Calculated properties

formula, symmetry, theory, remark, formation enthalpy [eV/atom]
CsRbGa2S4, C2, PET-OMAD-S (machine-learned potential), -, -1.06
orthorhombic Al3NPAs, Imm2, GGA-PBEsol, -, -0.58
hexagonal Ca3ZnAl3Cd2, P-62m, SevenNet-0 (machine-learned potential), doubtful: it relaxed to a cell whose proportions differ from the given one's by over 8%, -0.31
tetragonal SrCu2P4, I4/mmm, HSE, doubtful: it includes the strain energy of another functional's geometry, -0.41
rhombohedral ordered Cd0.2Hg0.6Zn0.2S, R3m, optB88-vdW, -, -0.58
tetragonal rubidium tetrafluoroaluminate (RbAlF4), P4/mmm, HSE, -, -3.50
tetragonal Mg2CoPtCu4, I4/mmm, GGA-PBEsol, not the ground state, -0.11
rhombohedral Na3CdF6, R3, BEEF-vdW, -, -2.42
Li2TlBiI4Br2, P1, MACE-MPA-0+D3(BJ) (machine-learned potential), -, -1.17
tetragonal Y2AgCu, P4/mmm, GGA-PBEsol, -, -0.26
CoPdGe2Si2, R-3m, DFT-LDA, doubtful: it includes the strain energy of another functional's geometry, -0.32
SnF3, Fm-3m, HSE, doubtful: it includes the strain energy of another functional's geometry, -2.49